Computed values

formula	space group	case	method	remark	result
the gas-phase ligand exchange Hf(CH3O)4 + AlCl3 → Hf(CH3O)3Cl + Al(CH3O)Cl2	-	-	ωB97X-D3(BJ)	-	reaction entropy ΔS_r (298 K, 1 bar) 15.5 J/(mol K); ΔZPVE from reactants to products 3.2 kJ/mol
Hf0.5Zr0.5O2/SiO2 (IL)/Si(001)	-	Si atom (bonded to 3 O at 1.66 to 1.69 Å and 1 Zr at 3.09 Å; 1.4 Å from the defect's centre; 0.2 Å into the amorphous SiO2 from the SiO2/Hf0.5Zr0.5O2 interface nearest the channel's lower face) at an O vacancy (charge 0; 0.9 Å into the amorphous Hf0.5Zr0.5O2 from the SiO2/Hf0.5Zr0.5O2 interface nearest the channel's lower face) in a stack	HSE06 ΔSCF	atoms' shifts narrowly missed their lab check; one small model of the interface; the frozen core made Si's shifts 12% too large in test molecules; includes this model's interface dipole	Si 2p binding energy shift with respect to the average in the interior of defect-free silicon 2.27 eV
Ir(111), with a quarter layer of O in fcc hollows (2×2)	-	band of the C-H stretch of CH2 bonded to two C (the 2nd highest in wavenumber of 3 such; one mode per cell) at the reacting site after the step Ru(EtCp)2 → C14H17Ru* + H* (Ru(EtCp)2 dissociates at a C-H bond of an ethyl's CH3), in-plane cell area of 1.0 nm²	PBEsol	the product may have lower forms	mean bond distance of the stretching bonds 1.127 Å
MeOH adsorbed on bare zinc-blende ZnS(110)	-	non-dissociative adsorption, θ = 0.82 nm⁻²	r2SCAN+rVV10	-	deformation energy of the surface 0.17 eV; E(adsorbate in adsorbed geometry) − E(relaxed free adsorbate) 0.02 eV; interaction energy of the strained adsorbate and surface in the distortion/interaction analysis -1.22 eV; ΔE_c,nl on adsorption (nonlocal dispersion term) -0.17 eV; ΔZPE_ads 0.06 eV; highest harmonic vibrational frequency of the adsorbate 3582 cm⁻¹
amorphous form of Ga2O3	-	Ga atom (bonded to 4 O; 2.29 Å from the defect) at interstitial H (charge +1; as a hydroxyl; nearest metals Ga at 2.3 Å, Ga at 2.4 Å, Ga at 2.4 Å, Ga at 2.5 Å and Ga at 2.9 Å)	HSE06 on r2SCAN geometries	such values missed their lab check; a learned potential made the glass	⁷¹Ga quadrupole coupling C_Q (eQV_zz/h) -13.2 MHz
hydroxylated wurtzite ZnO(0001) surface with 5.6 OH per nm² in bridge sites	-	surface Zn atom (bonded to 4 O, and to O of the adsorbate; 1.1 Å below the adsorbate-free surface's top heavy atom) beside adsorbed atomic O, surface coverage 0.92 nm⁻²	r2SCAN ΔSCF on r2SCAN+rVV10 geometries	the slab has an unscreened polarization field; a bond of the surface opens	final-state (screening) contribution to the Zn 2p3/2 binding energy shift from the substrate line 0.37 eV
second transition state in the aqueous cleavage of the Si-O bond of Si(OSiH3)(CH3)2-OSiH3 (a cluster model of a low-k organosilicate) by HF with H3PO4	-	3 further explicit waters, etchant at 1 mol/L, its parts already together, associative path; at this point: Si-O breaks and H transfer	B3LYP-D4/C-PCM	-	d(Si–O) for the bond to the leaving group 1.915 Å; abs(ν_imag) 439 cm⁻¹
Nb4N3	I4/mmm	In dopant on a N site (InN), lowest-energy inequivalent site	RPBE on r2SCAN geometries	not checked against measurements	In impurity formation energy, referenced to bulk In and N2 9.29 eV
gaseous SiH2(NsBu2)	-	name: (di-sec-butylamido)dihydridosilicon	G0W0@ωB97X-D3(BJ)//ωB97X-D3(BJ)	not checked against measurements	ionisation energy of occupied level 13, counted from the highest, degenerate levels grouped 13.3 eV; ionisation energy of occupied level 14, counted from the highest, degenerate levels grouped 13.8 eV; ionisation energy of occupied level 15, counted from the highest, degenerate levels grouped 14.3 eV; ionisation energy of occupied level 16, counted from the highest, degenerate levels grouped 14.8 eV; ionisation energy of occupied level 17, counted from the highest, degenerate levels grouped 15.2 eV; ionisation energy of occupied level 18, counted from the highest, degenerate levels grouped 15.5 eV
cubic Y2O3	Ia-3	Hf dopant on an Y site paired with a Zr dopant on an Y site (HfY–ZrY), charge state +1, total spin 1/2, Y sites with CN = 6 (avg. Y–O 2.28 Å) and CN = 6 (avg. 2.28 Å), point group ≈ C1	PBEsol on HSE06 geometries	-	integrated spin density summed over all Hf sites 0.01 electrons; integrated spin density summed over all O sites 0.40 electrons; integrated spin density summed over all Y sites 0.33 electrons; integrated spin density summed over all Zr sites 0.26 electrons
a single Co adatom on two layers of pseudomorphic Cu on Rh(111)	-	-	PBEsol	not checked against measurements; the added element's arrangement is assumed	lowest hopping diffusion barrier 0.038 eV; exchange-mechanism migration barrier of the adatom at the surface 0.318 eV
Ru	P63/mmc	Mn_Ru–Mn_Ru defect pair, 96-site supercell, 5.05 Å apart, on lattice sites 5.06 Å apart, sharing 1 host neighbour, antiparallel moments	r2SCAN	-	change in total relaxation volume on association of the two defects 0.0 Å3; max. displacement of a matrix atom 0.01 Å; Bader charge on Mn 0.69 e; shortest Mn-Ru interatomic distance 2.64 Å; Mn off-site displacement 0.00 Å
sapphire (Al2O3)	-	Zr dopant on an Al site paired with a Zr dopant on an Al site (ZrAl–ZrAl), charge -2, atom: Al with 6 O at 1.72 to 2.07 Å, 3.3 Å from the defect	HSE06 ΔSCF on r2SCAN geometries	such values missed their lab check, which had only other elements	Al 2p binding energy shift with respect to the pristine bulk -1.22 eV
interstitial H near the interface of HfO2/SiO2 on Si(110)	-	0.1 Å into the Si from interface 1, the upper (110) face of Si against SiO2, bonded to 1 O at charge +1, bonded to 1 Si at charge -1, Fermi level at the VBM of Si, against H2 molecules	HISS	one site in one model; its depth differs with its charge; not checked against measurements	formation energy (q = +1) -0.15 eV
amorphous gallium-zinc oxide (1:1 Ga:Zn)	-	O atom (of a hydroxyl; neighbours Ga at 1.89 Å (which has 4 O), Ga at 1.92 Å (4 O); H at 0.982 Å; 0.98 Å from the defect) at interstitial H (charge +1; as a hydroxyl; nearest metals Ga at 2.4 Å, Ga at 2.5 Å, Ga at 2.6 Å, Zn at 2.9 Å and Zn at 3.1 Å), 1 eV line broadening, absolute energy scale set by the measured peak of ZnO	r2SCAN with a full core hole	not checked against measurements; a learned potential made the glass; includes a lasting rearrangement of the glass	O K-edge absorption cross section at the 1st of 2 peaks 1.48 Mb; O K-edge XANES peak height (absolute cross section, 2nd of 2 peaks) 1.37 Mb
amorphous indium-gallium oxide (1:1 In:Ga)	-	In atom (bonded to 5 O at 2.03 to 2.32 Å) (the lower in coupling of 2 such), defect-free, melt-quenched sample 7	r2SCAN with semicore states	such values missed their lab check, which had only other elements; a learned potential made the glass	¹¹⁵In C_Q -152 MHz
the aqueous oxidation of the Ge-Ge bond of GeH(OH)2-GeH3 (a cluster model of germanium) by H2SO5	-	3 further explicit waters, etchant at 1 mol/L, its parts already together, multistep oxidation	PBE0-D3(BJ)/SMD//B3LYP-D4	this method missed its lab check	relative free energy of the product complex (PC) at 25 °C, with the sum of the isolated reactants set to zero -370.6 kJ/mol
SiCl(CH2)(CH3)2 + CH4 abstraction channel of the gas-phase SiCl(CH3)3 + CH3 reaction	-	-	ωB97M-V//ωB97X-D3(BJ)	-	H(products) − H(reactants) at 298 K -12.4 kJ/mol; ΔG of reaction at 100 °C and 1 bar -15.5 kJ/mol; ΔG of reaction at 200 °C and 1 bar -16.0 kJ/mol; ΔG of reaction at 300 °C and 1 bar -16.3 kJ/mol; ΔG of reaction at 400 °C and 1 bar -16.6 kJ/mol
amorphous gallium-zinc oxide (1:5 Ga:Zn)	-	Zn atom (bonded to 3 O; to 4 O without the defect; 2.26 Å from the defect) at interstitial H (charge -1; as a hydroxyl; nearest metals Zn at 2.3 Å, Zn at 2.4 Å, Zn at 2.6 Å, Ga at 2.6 Å and Zn at 2.6 Å)	LAK on r2SCAN geometries	such values missed their lab check; a learned potential made the glass; metals trap two of the electrons, and in HSE06 such forms are almost never as stable as charge +1; includes a lasting rearrangement of the glass	⁶⁷Zn quadrupolar coupling constant C_Q 18.2 MHz
4H-carborundum	P6₃mc	Mn dopant on a C site, polytype 4H, k site, q = +1, 2 unpaired e⁻, off-site Mn_i-V_C-like configuration, carrier scattering excluded, N_def = 1E20/cm³, directional avg.	r2SCAN + T-matrix and Boltzmann transport	this method missed its lab check on dopants that give free carriers; the defect's scattering is probably a little low; leaves out scattering by the defect's spin or reorientation	phononic thermal conductivity k_ph at 200 K 279 W/(m·K); phononic thermal conductivity k_ph at 400 K 119 W/(m·K); phononic thermal conductivity k_ph at 600 K 81.7 W/(m·K)
hexagonal BN	-	Mg dopant on a B site paired with an O dopant on a N site (MgB–ON), at the measured lattice, charge -1, spin 1/2, about Cs symmetry, nucleus: B with 3 N at 1.48 to 1.51 Å, with the most spin	r2SCAN on HSE06 geometries	in a test radical the isotropic part was over 25% off the all-electron value	isotropic component of the boron-11 hyperfine interaction 106 MHz; ¹¹B anisotropic hyperfine constant b (A∥ = a + 2b) 26.9 MHz
cubic SrTiO3	Pm-3m	interstitial K	DD-RSH-CAM	a lower state may be missing; this method missed its lab check	maximum stable charge state 1 e; lowest value of q among the stable charge states 0.00 e
clean Al(111)	-	F atom (bonded to C; F-C 1.34 Å; one of 2 alike) of intact adsorbed hexafluorobutadiene, surface coverage 0.91 nm⁻²	r2SCAN on r2SCAN+rVV10 geometries	at best metastable, as a reacted form is lower	Q_Bader of F (ground state) -0.65 e; q_Bader(F) with the core hole (hole charge included) 0.03 e; core-hole-induced increase in the adsorbate's Bader electron count (overestimates CT) 0.50
m-ZrO2	-	Be dopant on a Zr site (BeZr), μ_tot(q = 0) = 0 μB, μ_tot(q = -1) = 1 μB, q = 0 in a metastable atomic configuration	HISS	it has rearranged away from the named sites; the same atoms are lower as another defect; a lower electronic state was found; one charge is never the lowest (negative U); from an extrapolated curve; such values missed their lab check	reorganization energy in charge state -1, from the optimized geometry of charge state 0 4.74 eV; mean number of phonons emitted (Huang–Rhys factor) on relaxing in charge state -1 from the charge 0 geometry 130
NbN	Fm-3m	under uniaxial strain perpendicular to (111), in-plane lattice parameters fixed	RPBE	in r2SCAN the structure is unstable, or nearly so, even before it's strained	tensile stress (true) at 18% extension 43.5 GPa; tensile stress (true) at 21% extension 48.2 GPa; tensile stress (true) at 24% extension 53.1 GPa; tensile stress (true) at 27% extension 57.6 GPa; tensile stress (true) at 30% extension 61.8 GPa; tensile stress (true) at 33% extension 65.4 GPa
V_O in amorphous In-Ga-Zn-O (In:Ga:Zn = 2:1:2 at. ratio)	-	E_F = E_CBM, μ = ½E(O2)	HSE06	a learned potential made the glass; not checked against measurements	standard deviation of the formation energy over sites, charge state +2 0.58 eV
ordered Sc0.125Al0.875N	Cm	Mn dopant on an Al site (MnAl), ordered compound, not a random alloy, Wyckoff site 2a, 4 × N at d_avg = 1.91 Å	DD-RSH-CAM	-	distance between Mn and its nearest neighbor N in the +4 charge state 1.86 Å; off-center distance of the Mn dopant, charge state +4 0.03 Å; distance between Mn and its nearest neighbor N in the +2 charge state 1.84 Å; off-center distance of the Mn dopant, charge state +2 0.04 Å; distance between Mn and its nearest neighbor N in the +1 charge state 1.89 Å; off-center distance of the Mn dopant, charge state +1 0.09 Å
bimolecular oxidative-addition reaction between Pt(CH3)2(CO)2(g) and SiH2Cl2(g) producing PtH(SiHCl2)(CH3)2(CO)2(g)	-	-	transition-state theory with Eckart tunneling on PW6B95-D3(BJ)//ωB97X-D3(BJ)	the same calculation in ωB97M-V missed its lab check on rates; may be far slower at low pressure	common logarithm of the high-pressure limiting rate coefficient in cm³ molecule⁻¹ s⁻¹ at 100 °C -26.9; common logarithm of the high-pressure limiting rate coefficient in cm³ molecule⁻¹ s⁻¹ at 200 °C -24.5; common logarithm of the high-pressure limiting rate coefficient in cm³ molecule⁻¹ s⁻¹ at 300 °C -22.9; common logarithm of the high-pressure limiting rate coefficient in cm³ molecule⁻¹ s⁻¹ at 400 °C -21.7
C	Fd-3m	substitutional Li atom (LiC), charge state +1, 2 unpaired electrons, off-center Li	r2SCAN + T-matrix	not checked against measurements; leaves out scattering by the defect's spin or reorientation; rough, as an atom is too loosely held to be harmonic	first (lowest) phonon-scattering resonance frequency, from phase shifts, whether sharp or broad 5.1 THz
WO3	P21/c	interstitial Ar atom (Ar_i)	HSE06	this charge state isn't settled	distance between Ar and its nearest neighbor O in the +1 charge state 2.36 Å; distance between Ar and its nearest neighbor O in the 0 charge state 2.54 Å; distance between Ar and its nearest neighbor O in the -2 charge state 2.56 Å
gas-phase dissociative electron attachment e⁻ + SiMe3(iBu) → SiMe2(iBu) + CH3⁻	-	-	CCSD(T)//ωB97X-D3(BJ)	not checked against measurements	E_th (thermochemical, 0 K) 3.85 eV
amorphous SiO2 with 4.1 OH/nm²	-	band of the rock of CH3 bonded to Si (the highest in wavenumber of 3 such; 2 modes per cell) at the reacting site after the step O-H* + SiMe3(OMe) → O-SiMe2(OMe)* + CH4, in-plane cell area of 1.5 nm²	r2SCAN+rVV10	one small patch, and a learned potential made the glass; the product may have lower forms	participation of the named motion in the band 64 %